CsHgAlF6 (cesium mercury aluminum fluoride) (Imma) by HSE06 => calculated band gap 4.6 eV